DFT-PBEsol predicts that Sb_As in zinc-blende GaAs (F-43m, cubic) (electrically neutral) has a radial distance R of the 4 nearest Ga atoms from Sb of 2.59 Å and a Sb–Ga bond-stretching force constant (4 nearest Ga neighbours) of 6.5 eV/Å².